Compound & System & Functional & Remark & out-of-plane IR intensity per cell [km/mol] \\
\hline
α-cristobalite SiO2(101) with 4.9 single silanols per nm² & band of the symmetric C-H stretch of CH3 bonded to N (5 modes per cell) at the reacting site after the step Hf-O-H* + Zr(NMe2)4 → Hf-O-Zr(NMe2)3* + HNMe2 (earlier: HfCl4 binds at O-H and loses Cl as HCl, then H2O replaces the grafted group's Cl with OH, releasing HCl (three times)), 1.6 nm² cell & r2SCAN+rVV10 & not checked against measurements; the product may have lower forms & 160 \\